Simulation summary

With transition-state theory on HSE06-D3(BJ)//r2SCAN+rVV10, we obtain for RuO4 adsorbed on a full inhibitor layer of methanesulfonic acid (bound by MeSO3H + NH2* → CH3SO3* + NH3; 3.4 per nm²), less one molecule per cell, on a-Si$_{3}$N$_{4}$ surface bearing 4.3 NH$_{2}$ groups and 4.3 NH groups per nm² (1.16 nm² cell, gas at 10 Pa) (remark: not checked against measurements; one patch of a glass that a learned potential made; the slab has a lower form; with estimated vibrations) a log10 of the equilibrium fractional coverage by the intact molecule, ignoring reactions (250 °C) of -5.8.
With transition-state theory on r2SCAN+rVV10, we obtain for MoO2Cl2 adsorbed on a full inhibitor layer of hexamethyldisilazane (bound by SiMe3(NHSiMe3) + H* → SiC3H9* + SiC3H11N; 2.8 per nm²), less one molecule per cell, on a-SiO$_{2}$ with a surface OH coverage of 4.1 per nm² (1.45 nm² cell, gas at 10 Pa) (remark: not checked against measurements; one patch of a glass that a learned potential made; the slab has a lower form; with estimated vibrations) a log10 of the equilibrium fractional coverage by the intact molecule, ignoring reactions (400 °C) of -9.4.
With transition-state theory on optB88-vdW//r2SCAN+rVV10, we obtain for pentakis(dimethylamido)tantalum adsorbed on a full inhibitor layer of (dimethylamino)trimethylsilane (bound by SiMe3(NMe2) → SiC5H14N* + ½ H2; 1.9 per nm²) on clean Ru(0001) (1.57 nm² cell, gas at 10 Pa) (remark: not checked against measurements; with estimated vibrations) a log10 of the equilibrium fractional coverage by the intact molecule, ignoring reactions (250 °C) of -8.8.